Simulation summary

r2SCAN run on AlCa₂SbO₆ (P2₁/c, #14) finished: V/N = 11 Å^3/atom
r2SCAN run on rhodium(IV) fluoride (Fdd2, #43) finished: V/N = 13 Å^3/atom